Computed values

[HSE06] Mg2Zr3O8 (space group C2/m), Sb substituting for Zr (site 2 of 2), 1 in 6 (remark: doubtful: a missing or small moment may come from starting with too little spin, or none): computed widest band gap in the vicinity of the Fermi level = 3.188 eV, computed ε(lowest unoccupied) − ε(highest occupied) = 0.000 eV, net spin magnetic moment per cell = 0.000 Bohr magnetons, largest on-site spin moment = 0.000 Bohr magnetons
[r2SCAN] Ca₂SnO₄ (dicalcium stannate) (space group Pbam), (100) face, film 8.6 angstroms in thickness: surface energy σ = 1.77 J/m2
[PBEsol] Ga₃GdO₆ (space group C2/m): net magnetization = 0.70 μ_B/atom
[HSE06] Ga₄Ni₂Ca₃ (010) surface (space group C2/m), film 4.3 angstroms in thickness: computed band gap Eg = 0.00 eV
[r2SCAN] Zr₂N₂Te (112̄0) surface (space group P6₃/mmc), film 7.3 angstroms in thickness: surface energy σ = 1.03 J/m2
[HSE06] NiMoTiHf (110) surface (space group P4mm), film 4.5 angstroms in thickness (remark: doubtful): density of states N(E) averaged over approximately EF ± 0.2 eV = 0.700 states/eV per atom
[WC] Cu₂Au (110) surface (space group I4/mmm), film 10.8 angstroms in thickness: E_vac − EF = 5.10 eV
[rev-vdW-DF2] In2HfSe3 (space group P21/m): avg. distance from Hf to its 6 NNs = 2.697 Å